DFT results

crystal & system & method & remark & result \\
\hline
amorphous SiO2 with 4.1 OH/nm² & reaction [C6H4N3]* + HfCp(NMe2)3 → NMe2* + [C6H4N3]Hf(C5H5)(NMe2)2 (HfCp(NMe2)3 = (cyclopentadienyl)tris(dimethylamido)hafnium) at a full inhibitor layer of benzotriazole (bound by benzotriazole + OH* → C6H4N3* + H2O; 2.1 per nm²), less one molecule per cell,, in-plane cell area 1.45 nm² & ωB97M-V//r2SCAN+rVV10 & not checked against measurements; one patch of a glass that a learned potential made; the reference layer relaxed to a lower form; the slab has a lower form & ΔE_r for forming the adsorbed products from the non-interacting reactants -1.58 eV; ΔE, separated reactants → separated products -0.49 eV \\
Ir–H bond cleavage in adsorbed IrH on Ir(111), leaving Ir* and H* & - & rev-vdW-DF2 & this method puts whole depositions too far uphill & ΔE_rxn (species adsorbed separately) 0.06 eV \\
the reaction HCN* → CN* + H* on Al/Sc-terminated Al3Sc(111) & - & optB88-vdW//rev-vdW-DF2 & not checked against measurements; the surface itself rearranges & ΔE_rxn (species adsorbed separately) -0.09 eV \\
reaction SiCl2OC(CH3)(CHC(CH3)(O))* → acac* + SiCl2* on Ni/Si-terminated NiSi(010) (axes b < a < c) & acac: acetylacetonate & r2SCAN+rVV10//rev-vdW-DF2 & not checked against measurements & ΔE_rxn (species adsorbed separately) -0.96 eV \\